First-principles data

TlMnCl$_4$ (space group #66); r²SCAN+U+rVV10 shifted to the HSE06 gap; calculated absorption threshold measured from the band-gap energy: 0.34 eV; photon energy hν at the 10 per micron onset of direct absorption: 3.45 eV; direct-transition absorption coefficient α(589 nm): 1.4 per μm; theoretical maximum power conversion efficiency of a 0.5 μm thick solar cell from direct absorption: 19.6 %
Sr2MgMoO6 (space group Fm-3m); r²SCAN; elastic stiffness C11: 260 GPa; elastic stiffness C12: 86.0 GPa; elastic stiffness C44: 94.0 GPa
Fr$_2$RaP$_2$O$_6$ (space group #166); r²SCAN shifted to the HSE06 gap; refractive index in the long-wavelength limit: 1.72; optical permittivity ε$_{opt}$: 2.97; RI at 589 nm: 1.74; long-wavelength refractive-index anisotropy: 0.003; birefringence at 589 nm: 0.002; Abbe's number: 54
NbFe$_2$Pt$_3$ (space group #123); r²SCAN; total DOS at the Fermi energy calculated with SOC: 0.47 per eV per atom; SOC-corrected cohesive energy: 5.62 eV/atom
SrPbTeO$_6$ (space group #163); HSE06; calculated energy gap: 3.33 eV
PaTcPO (space group #129); r²SCAN; number of electrons in occupied 6d states per Pa atom: 2.1; band center ε_6d − E$_F$ of occupied Pa states: -4.75 eV; number of electrons in occupied 5f states per Pa atom: 1.8; band center ε_5f − E$_F$ of occupied Pa states: -1.92 eV; number of electrons in occupied 4d states per Tc atom: 6.3; band center ε_4d − E$_F$ of occupied Tc states: -2.72 eV
BiSbSeBr (space group #166), 121Sb Mössbauer spectrum; r²SCAN+rVV10; Sb IS vs. InSb: -2.61 mm/s; Sb quadrupole coupling constant: 4.88 mm/s; principal EFG component V$_{zz}$ at the Sb site: -11.1 ×10²¹ V/m²; asymmetry parameter of the electric field gradient at Sb: 0.00
Na4Tl3AgO8 (space group C2/m); r²SCAN; average volume per atom: 13.3 Å³/atom
Y2Ni3AgGe4 (space group P-4m2); r²SCAN; principal EFG component V$_{zz}$ at the Y site: 2.35 ×10²¹ V/m²; asymmetry parameter of the electric field gradient at Y: 0.30; principal EFG component V$_{zz}$ at the Ag site: -0.01 ×10²¹ V/m²
BiCuO3 (space group Pnma); r²SCAN shifted to the HSE06 gap; n$_a$(589 nm): 3.37; refractive index along the b axis at 589 nm: 3.30; refractive index along the c axis at 589 nm: 2.72
Cd2BiI (space group I-42d); r²SCAN+rVV10; ΔE(VB1–VB2): 0.00 eV
CaGd2Te4 (space group P2/m); r²SCAN+rVV10; average volume per atom: 34.7 Å³/atom